bare Mo(110) surface, reaction ZnEt2 → ZnEt* + Et* (ZnEt2 = diethylzinc) at a full inhibitor layer of aniline (bound by aniline → C6H6N* + ½ H2; 2.6 per nm²), less one molecule per cell,, 1.54 nm² supercell, gas pressure 10 Pa | transition-state theory on r²SCAN+rVV10 (remark: not checked against measurements; from a constrained structure, not a true saddle; with estimated vibrations) | Arrhenius activation energy of the surface reaction starting from the adsorbed state at 250 °C 0.25 eV | log10 of the prefactor of the reaction from the adsorbed state in s⁻¹ at 250 °C 13.2 | common logarithm of the forward reaction rate coefficient (per second, from the adsorbed state) at 250 °C 10.8 | decadic logarithm of the reverse reaction rate constant, k in s⁻¹, at 250 °C 5.7 | log10 of the reactive sticking coefficient at 250 °C 0.0
bare W(110) surface, reaction Mo(PhEt)2 → C16H19Mo* + H* (by C-H scission; Mo(PhEt)2 = bis(ethylbenzene)molybdenum) at a full inhibitor layer of aniline (bound by aniline → C6H6N* + ½ H2; 2.0 per nm²), less one molecule per cell,, 1.48 nm² supercell, gas pressure 10 Pa | transition-state theory on rev-vdW-DF2//r²SCAN+rVV10 (remark: not checked against measurements; with estimated vibrations) | Arrhenius activation energy of the surface reaction starting from the adsorbed state at 250 °C 0.29 eV | common logarithm of the forward reaction rate coefficient (per second, from the adsorbed state) at 250 °C 10.3 | decadic logarithm of the reverse reaction rate constant, k in s⁻¹, at 250 °C 9.5